* hydroxylated m-HfO₂(1̄11) slab with 2.3 singly coordinated and 2.3 bridge-bonded OH groups per nm² of surface, surface O atom (bonded to Hf, and to Si of the adsorbate; accepting an H bond from O; level with the adsorbate-free surface's top heavy atom) beside the adsorbed product of the step O-SiH2(NEt2)* + H2O → O-SiH2(OH)* + HNEt2 (earlier: SiH2(NEt2)2 binds at O-H and loses NEt2 as HNEt2), at a coverage of 0.76/nm²: r²SCAN ΔSCF on r²SCAN+rVV10 geometries (remark: its lab check passed, but had no case like this; the product may have lower forms) O 1s binding energy (referenced to the vacuum level of the adsorbate-free surface, calibrated to one measured line) 535.30 eV, binding energy offset of the oxygen 1s photoemission peak from the substrate's own peak 0.10 eV, O 1s BE shift from the substrate line (initial-state part only) -0.55 eV, O 1s XPS shift due to final-state effects, measured from the substrate's own peak 0.65 eV